DFT results

compound & space group & method & result \\
\hline
Ruddlesden-Popper Ba$_2$ZrO$_4$ & I4/mmm, #139 & r²SCAN+rVV10 & hole polaron level above the VBM 1.54 eV; stabilisation energy of the self-trapped hole relative to the delocalised hole 0.469 eV \\
alpha-Zn$_2$V$_2$O$_7$ & - & r²SCAN+rVV10 & hole polaron level above the VBM 0.54 eV; stabilisation energy of the self-trapped hole relative to the delocalised hole 0.106 eV \\
trigonal I1 K1 O6 Pb1 & P312, #149 & r2SCAN & hole polaron level above the VBM 1.89 eV; stabilisation energy of the self-trapped hole relative to the delocalised hole 0.614 eV \\
Ra2MoO5 & P1 & r2SCAN & hole polaron level above the VBM 1.50 eV; stabilisation energy of the self-trapped hole relative to the delocalised hole 0.69 eV; depth of the self-trapped hole level on O 1.50 eV \\
monoclinic Ca2 O8 Pb3 & C2/m, #12 & r2SCAN & hole polaron level above the VBM 1.47 eV; stabilisation energy of the self-trapped hole relative to the delocalised hole 0.594 eV \\
Ba3Dy2O6 & I4/mmm & r2SCAN & hole polaron level above the VBM 1.38 eV; stabilisation energy of the self-trapped hole relative to the delocalised hole 0.448 eV \\
Ba2As2O7 & P-1 & r2SCAN & hole polaron level above the VBM 2.26 eV; stabilisation energy of the self-trapped hole relative to the delocalised hole 1.004 eV \\
BaCa(CO3)2 & P321 & r2SCAN & hole polaron level above the VBM 1.94 eV; stabilisation energy of the self-trapped hole relative to the delocalised hole 0.831 eV \\
monoclinic Rb1 S3 Si1 Tl1 & C2/m, #12 & r2SCAN & hole polaron level above the VBM 1.25 eV; stabilisation energy of the self-trapped hole relative to the delocalised hole 0.387 eV \\
orthorhombic Ba2 O7 Ta2 & Cmcm, #63 & r2SCAN & hole polaron level above the VBM 2.65 eV; stabilisation energy of the self-trapped hole relative to the delocalised hole 0.929 eV \\
rhombohedral In1 O6 Y3 & R-3, #148 & r2SCAN & hole polaron level above the VBM 1.23 eV; stabilisation energy of the self-trapped hole relative to the delocalised hole 0.43 eV \\
corundum-type Mg$_4$Ta$_2$O$_9$ & P-3c1, #165 & r2SCAN & hole polaron level above the VBM 2.28 eV; stabilisation energy of the self-trapped hole relative to the delocalised hole 0.86 eV \\
monoclinic Cs1 O8 Sb3 & C2/c, #15 & r2SCAN & hole polaron level above the VBM 2.36 eV; stabilisation energy of the self-trapped hole relative to the delocalised hole 1.00 eV; depth of the self-trapped hole level on O 2.36 eV \\
mullite-type Bi$_2$Al$_4$O$_9$ & - & r2SCAN & hole polaron level above the VBM 1.74 eV; stabilisation energy of the self-trapped hole relative to the delocalised hole 0.55 eV \\
CsHoZnSe3 & Cmcm & r2SCAN & hole polaron level above the VBM 0.84 eV; stabilisation energy of the self-trapped hole relative to the delocalised hole 0.007 eV \\
monoclinic F7 Hf1 Y1 & P2$_1$, #4 & r2SCAN & hole polaron level above the VBM 4.39 eV; stabilisation energy of the self-trapped hole relative to the delocalised hole 2.06 eV \\